Calculated properties

Compound & System & Functional & Remark & Result \\
\hline
amorphous InGaZnO4 with 6.9 OH/nm² & reaction O-H* + HfCl4 → O-HfCl3* + HCl (first ligand exchange), in-plane supercell area 1.16 nm² & transition-state theory on HSE06-D3(BJ)//r2SCAN+rVV10 & r2SCAN+rVV10 missed its lab check on barriers; a more strongly bound state lies off this path; one patch of a glass that a learned potential made; the products lie above the transition state & log10(k/s⁻¹) from the adsorbed state at 100 °C -0.5; log10(k/s⁻¹) from the adsorbed state at 200 °C 2.4; log10(k/s⁻¹) from the adsorbed state at 300 °C 4.2; log10(k/s⁻¹) from the adsorbed state at 400 °C 5.5 \\
hydroxylated monoclinic ZrO2(-111), with 4.5 bridging OH per nm² & reaction O-H* + (O)2Zr(NMe2)2* → (O)3Zr(NMe2)* + HNMe2 (later ligand exchange; following O-H* + Zr(NMe2)4 → O-Zr(NMe2)3* + HNMe2 and then O-H* + O-Zr(NMe2)3* → (O)2Zr(NMe2)2* + HNMe2; the grafted Zr is bonded to four O of the surface), 1.33 nm² cell & transition-state theory on HSE06-D3(BJ)//r2SCAN+rVV10 & r2SCAN+rVV10 missed its lab check on barriers; may be largely strain; the products lie above the transition state & log₁₀ of the first-order rate constant for crossing the barrier from an intermediate, in s⁻¹, at 100 °C 4.4; log₁₀ of the first-order rate constant for crossing the barrier from an intermediate, in s⁻¹, at 200 °C 6.1; log₁₀ of the first-order rate constant for crossing the barrier from an intermediate, in s⁻¹, at 300 °C 7.2; log₁₀ of the first-order rate constant for crossing the barrier from an intermediate, in s⁻¹, at 400 °C 8.0 \\
Cl/Si(001)-(2×1), Cl-covered everywhere but the reaction site & reaction H* + H* → H2(g) (recombinative desorption) at the two atoms of one dimer (Si-H and Ge-H), in-plane supercell area 2.36 nm² & transition-state theory on r2SCAN+rVV10 & this method missed its lab check on barriers; a higher saddle may lie on the way; other bonds change too; the surface rearranged as it relaxed & log10 of the rate coefficient for crossing the barrier, in s⁻¹, at 400 °C -2.9; log10 of the rate coefficient for crossing the barrier, in s⁻¹, at 600 °C 0.9; log10 of the rate coefficient for crossing the barrier, in s⁻¹, at 800 °C 3.3; log10 of the rate coefficient for crossing the barrier, in s⁻¹, at 1000 °C 4.9 \\
otherwise clean Si(001)-(2×1) surface & reaction SiHCl* → SiH* + Cl* (decomposition of an adsorbed fragment; the group's Cl moves to a surface Si atom that is two bonds from its site) bridging the two atoms of one dimer (Si and Si), in-plane supercell area 2.36 nm² & transition-state theory on r2SCAN+rVV10 & this method missed its lab check on barriers & log10 of the rate coefficient for crossing the barrier, in s⁻¹, at 400 °C 6.8; log10 of the rate coefficient for crossing the barrier, in s⁻¹, at 600 °C 8.1; log10 of the rate coefficient for crossing the barrier, in s⁻¹, at 800 °C 8.9; log10 of the rate coefficient for crossing the barrier, in s⁻¹, at 1000 °C 9.4 \\
RuAl(110) with 1.0 Br per nm² on its terrace & etch step *AlBr + *Br → AlBr2(g) (the Al is an adatom, and takes Br from the terrace), 1.00 nm² slab cell & transition-state theory on r2SCAN+rVV10 & not checked against measurements; a higher saddle may lie on the way; its electronic state is in doubt; r2SCAN+rVV10's magnetism here may be an artefact; the products lie above the transition state & log10 of the rate coefficient for barrier crossing in s⁻¹ at 25 °C 4.0; log10 of the rate coefficient for barrier crossing in s⁻¹ at 250 °C 7.5; log10 of the rate coefficient for barrier crossing in s⁻¹ at 600 °C 9.4 \\
α-cristobalite SiO2(101) with 4.9 single silanols per nm² & reaction O-GaMe2* + NH2 → O-GaMe(CH2)* + NH3 (hydrogen abstraction by a radical; following O-H* + GaMe3 → O-GaMe2* + CH4; the grafted Ga is bonded to one O and one OH of the surface), 1.63 nm² cell & transition-state theory on rev-vdW-DF2//r2SCAN+rVV10 & not checked against measurements; a lower path may exist; depends by tenths of an eV on whether the radical is hydrogen-bonded; depends on whether the radical takes a hydrogen bond & log10(k/s⁻¹) from the adsorbed state at 300 °C 8.9; log10(k/s⁻¹) from the adsorbed state at 400 °C 9.4 \\
β-Si3N4 (10-10) surface with NH2 and NH densities of 4.5 and 4.5 nm⁻², respectively & reaction NH2* + H2S → SH* + NH3 (surface group's replacement), in-plane supercell area 1.32 nm² & transition-state theory on rev-vdW-DF2//r2SCAN+rVV10 & not checked against measurements & log₁₀ of the first-order rate constant for crossing the barrier from an intermediate, in s⁻¹, at 300 °C 3.6; log₁₀ of the first-order rate constant for crossing the barrier from an intermediate, in s⁻¹, at 400 °C 4.9 \\
hydroxyl-covered α-Al2O3(0001) surface bearing 15.3 bridging OH groups nm⁻² & reaction O-H* + O-AlMe2* → (O)2AlMe* + CH4 (later ligand exchange; following O-H* + AlMe3 → O-AlMe2* + CH4; the grafted Al is bonded to one O and one OH of the surface), in-plane supercell area 1.37 nm² & transition-state theory on ωB97M-V//r2SCAN+rVV10 & r2SCAN+rVV10 missed its lab check on barriers & log10 of the rate coefficient for crossing the barrier, in s⁻¹, at 100 °C 2.7; log10 of the rate coefficient for crossing the barrier, in s⁻¹, at 200 °C 4.9; log10 of the rate coefficient for crossing the barrier, in s⁻¹, at 300 °C 6.3; log10 of the rate coefficient for crossing the barrier, in s⁻¹, at 400 °C 7.3 \\
otherwise clean Si(001)-2×1 with one Sn atom in the nearest like top site not bonded to the site & reaction H* + H* → H2(g) (recombinative desorption) at neighbouring atoms of two dimers in one row (Si-H and Si-H), in-plane supercell area 2.36 nm² & transition-state theory on RPBE//r2SCAN+rVV10 & r2SCAN+rVV10 missed its lab check on barriers; a bare dimer is flat rather than buckled in some state & log10 of the rate coefficient for crossing the barrier, in s⁻¹, at 400 °C -0.8; log10 of the rate coefficient for crossing the barrier, in s⁻¹, at 600 °C 2.6; log10 of the rate coefficient for crossing the barrier, in s⁻¹, at 800 °C 4.8; log10 of the rate coefficient for crossing the barrier, in s⁻¹, at 1000 °C 6.3 \\
otherwise clean InP(001)-2×4 with mixed dimers & reaction H* + H* → H2(g) (recombinative desorption) at the two atoms of one dimer (In-H and P-H), 2.77 nm² cell & transition-state theory on ωB97M-V//r2SCAN+rVV10 & r2SCAN+rVV10 missed its lab check on barriers & log10 of the rate coefficient for crossing the barrier, in s⁻¹, at 400 °C 1.2; log10 of the rate coefficient for crossing the barrier, in s⁻¹, at 550 °C 3.4; log10 of the rate coefficient for crossing the barrier, in s⁻¹, at 700 °C 4.9 \\
clean Si(001)-2×1, with one C atom just under the site & reaction PH3(g) → PH2* + H* (dissociative adsorption) at the two atoms of one dimer (bare Si and bare Si), 2.36 nm² cell & transition-state theory on RPBE//r2SCAN+rVV10 & r2SCAN+rVV10 missed its lab check on barriers; the adsorbed state is at another site & log10(k/s⁻¹) from the adsorbed state at 400 °C 7.5; log10(k/s⁻¹) from the adsorbed state at 600 °C 8.6; log10(k/s⁻¹) from the adsorbed state at 800 °C 9.2; log10(k/s⁻¹) from the adsorbed state at 1000 °C 9.7 \\
GaAs(110), with one OH on each top Ga and one H on each top As & etch step *Ga + *OH + HF(g) + HF(g) → *Ga-F + HF(g) + H2O(g) (HF turning OH into H2O, with a second HF as the proton's relay), 1.35 nm² slab cell & transition-state theory on RPBE//r2SCAN+rVV10 & not checked against measurements; the products lie above the transition state; the surface is metastable, as it has a lower form & log10(k/s⁻¹) from the adsorbed state at 25 °C 5.3; log10(k/s⁻¹) from the adsorbed state at 250 °C 8.0; log10(k/s⁻¹) from the adsorbed state at 600 °C 9.4 \\